Computed values

Q: What does optB86b-vdW give for a MoSSe/MoSSe bilayer in AbA AbA stacking whose lower layer has its S side up and upper layer its S side down, sequence Se-Mo-S then S-Mo-Se from the bottom (εxx = εyy = -2%, atomic planes listed from the bottom, A/B/C for anions and a/b/c for cations) (remark: not checked against measurements; sensitive to the choice of valence shells)?
A: The energy relative to AbA BcB stacking is 70.15 meV per unit cell and the interlayer spacing between the facing atomic planes is 3.625 Å.